Simulation summary

crystal	system	method	remark	cation interlayer relaxation Δd_1,2 vs. bulk (counted from the P+ surface) [%]	cation interlayer relaxation Δd_2,3 vs. bulk (counted from the P+ surface) [%]	cation interlayer relaxation Δd_3,4 vs. bulk (counted from the P+ surface) [%]	cation interlayer relaxation Δd_4,5 vs. bulk (counted from the P+ surface) [%]	cation interlayer relaxation Δd_5,6 vs. bulk (counted from the P+ surface) [%]	cation interlayer relaxation Δd_6,7 vs. bulk (counted from the P+ surface) [%]
vacuum-separated HfO₂ (011) slab containing 8 cation planes and constructed from the non-centrosymmetric orthorhombic structure (space group Pca2_1)	bulk P along [001], H₂O surface density of 5 per 37 Å² on each of the two faces	r2SCAN+rVV10	not checked against measurements	-8.8	3.9	0.1	1.4	0.6	-0.8